Compound & Symmetry & Theory & Result \\
\hline
K2TlCl3 & P4/mmm & HSE06 & calculated least direct gap 4.97 eV; calculated band gap with spin-orbit coupling 4.06 eV \\
thallium(I) arsenate & P6$_3$, #173 & HSE06 & calculated least direct gap 3.48 eV \\